DFT results

rev-vdW-DF2 run on SiCl2N(CH3)2* decomposition to N(CH3)2* and SiCl2* over the Si-terminated (210) facet of HfSi (lattice parameters ordered b < c < a) finished: d(N–Si) at the transition state for the bond being cleaved = 3.24 Å, ν_imag of the transition state (magnitude, slab frozen) = 23 1/cm, net Bader charge of the adsorbate at the transition state = -0.94 e, ZPVE correction to the forward barrier height = -0.06 eV